DFT results

## cubic Nb2VMo [F-43m, #216]
DFT (PBEsol) results
remark: without LO-TO splitting
highest zone-center phonon frequency: 258 cm⁻¹

## orthorhombic ScTiGe4 [Amm2, #38]
MACE-MPA-0 (machine-learned potential) results
remark: without LO-TO splitting
highest zone-center phonon frequency: 262 cm⁻¹